1. Li2PbGeS3Se [Cm], (010)-oriented surface, film thickness 13.8 Å: r²SCAN E_vac − E_CBM 2.95 eV
2. LiMgInO3 [Imm2], (010)-oriented surface, film thickness 4.3 Å: MGGAC E_vac − E_CBM 2.78 eV
3. Bi3AsS3 [P21/m], (010)-oriented surface, film thickness 4.1 Å: HSE E_vac − E_CBM 4.10 eV
4. Ca3N2 [R-3c], (10-10)-oriented surface, film thickness 3.5 Å: sX-LDA E_vac − E_CBM 2.02 eV
5. Ge4Si [I41/amd], (001)-oriented surface, d_slab = 14.0 Å, hydrogen termination: HSE E_vac − E_CBM 3.44 eV
6. MgHg4Te5 [R3m], (010)-oriented surface, film thickness 6.9 Å: AM05 (remark: doubtful: the cell's symmetry or starting geometry may have kept it from a lower structure) E_vac − E_CBM 3.71 eV
7. Cd2Zn3S3Se2 [Imm2], (100)-oriented surface, film thickness 4.0 Å: WC E_vac − E_CBM 3.24 eV
8. Tl5BiSe4 [C2/m], (010)-oriented surface, film thickness 8.6 Å: optB88-vdW E_vac − E_CBM 3.59 eV
9. AgS2 [Fmmm], 2D slab, thickness of 2 layers: DFT-LDA E_vac − E_CBM 5.42 eV
10. Tl2PtCl5Br [I4mm], (100) surface, 13.8 Å film: DFT-LDA E_vac − E_CBM 5.54 eV
11. RbAgHgTe2 [C2/m], (100)-oriented surface, film thickness 13.7 Å: HSE E_vac − E_CBM 3.29 eV
12. β-TeI, 2D slab, 1L: revTPSS E_vac − E_CBM 4.72 eV
13. TeSe2 [R-3m], sheet, 1 layer: rVV10 E_vac − E_CBM 5.29 eV
14. KLuO2 [R-3m], (11-20)-oriented surface, film thickness 5.0 Å: GAM E_vac − E_CBM 2.00 eV
15. Hg2STe [I-42d], (110)-oriented surface, film thickness 6.6 Å: GGA-PBEsol E_vac − E_CBM 4.37 eV
16. CsRbTlBi, (010) film, about 9 Å thick (on the ordered crystal's own axes), with Na for the outermost Rb: HSE E_vac − E_CBM 1.90 eV
17. SnGeO4 [Pmmm], (100)-oriented surface, film thickness 7.6 Å: BEEF-vdW E_vac − E_CBM 6.26 eV
18. LiBaGaP2 [C2/m], (110)-oriented surface, film thickness 7.6 Å: r²SCAN+D3(BJ) E_vac − E_CBM 2.72 eV
19. HfPtS4 [C2/m], 2D slab, 1L: rev-vdW-DF2 E_vac − E_CBM 5.04 eV
20. Na2Li2PbSb2, (10-11) slab, around 8 Å in thickness, indices relative to the ordered structure's axes, outermost Li exchanged for Ag: WC E_vac − E_CBM 3.34 eV
21. LaFI2, yttrium on the lanthanum site (YLa) in a sheet, 1-in-9 replacement: HSEsol E_vac − E_CBM 3.39 eV
22. 2H-YCuO2, (11-20)-oriented surface, film thickness 3.5 Å: r²SCAN+D3(BJ) E_vac − E_CBM 2.28 eV
23. In5N2P3 [Cm], (010)-oriented surface, film thickness 3.9 Å: optB88-vdW E_vac − E_CBM 3.80 eV
24. VOBr2 [Immm], 2D slab, 1L: TM E_vac − E_CBM 6.12 eV
25. Sn3ZnO4 [Amm2], 2D slab, thickness of 3 layers: r²SCAN (remark: doubtful) E_vac − E_CBM 2.66 eV
26. Sn3GeSSe7 [Cm], sheet, 2 layers: r²SCAN+D3(BJ) (remark: doubtful) E_vac − E_CBM 5.45 eV
27. RbK5As2 [P3m1], (11-20) surface, 11.5 Å film: GGA-PBEsol E_vac − E_CBM 2.30 eV
28. Ti2SnO6 [P-31m], (11-20)-oriented surface, film thickness 10.0 Å: HISS+SOC E_vac − E_CBM 4.55 eV
29. Pt4S3Se5 [Cm], 2D slab, thickness of 2 layers: mTASK (remark: doubtful) E_vac − E_CBM 3.70 eV
30. Mg3Bi2 [R-3c], (0001)-oriented surface, film thickness 14.3 Å: LAK E_vac − E_CBM 4.43 eV
31. SnGe2Se2Te [Cmc21], (110) surface, 11.4 Å film: r²SCAN E_vac − E_CBM 3.64 eV
32. NiAs-type MgSe, (10-10)-oriented surface, film thickness 10.0 Å: DFT-LDA E_vac − E_CBM 4.33 eV